Calculated properties

AgTiF5 (No. 15) by r2SCAN → m*h,b 1.3 m_e, effective mass of holes at 5° to the c-axis 10 m_e, hole effective mass at 5 degrees from the direction perpendicular to the bc plane 19 m_e
Na3GeSe3 (P21/c) by r2SCAN+rVV10 → principal component of the electric field gradient at the germanium site -4.94 ×10²¹ V/m², Ge-site field-gradient asymmetry parameter 0.24, absolute value of eQV_zz/h at the germanium nucleus 23.4 MHz, highest Ge NQR frequency 3.88 MHz